First-principles data

ωB97M-V//r2SCAN+rVV10 with a CCSD(T) cluster correction run on α-quartz SiO2(0001) with 9.7 geminal silanols per nm², etch step (*O)2SiF2 + HF(g) → (*O)SiF3 + *OH (HF breaking the Si-O back bond, with a neighbouring group of the surface as the proton's relay), 1.44 nm² cell (remark: not checked against measurements) finished: adsorption energy before reaction (negative if bound) = -0.45 eV, reaction energy (from the separated reactants to the product) = 0.02 eV
HSE06-D3(BJ)//r2SCAN+rVV10 run on Cl-covered Si(001)-2×1 with rebonded SB steps, reaction H(g) + Cl* → HCl(g) (abstraction by a radical) at a surface Si atom that is rebonded to a step, 4.73 nm² slab cell (remark: not checked against measurements) finished: adsorption energy before reaction (negative if bound) = -0.03 eV, reaction energy (from the separated reactants to the separated products) = -0.33 eV, reaction energy (from the separated reactants to the adsorbed products, before desorption) = -0.50 eV, desorption energy of the gaseous product = 0.17 eV
r2SCAN+rVV10 run on H-terminated Si(001)-(2×1) except at the reaction site, reaction Ge2H6(g) → GeH3* + GeH3* (dissociative adsorption) at neighbouring atoms of two dimers in one row (bare Ge and bare Ge), 2.36 nm² slab cell (remark: not checked against measurements) finished: adsorption energy before reaction (negative if bound) = -0.47 eV, reaction energy (from the separated reactants to the product) = -2.41 eV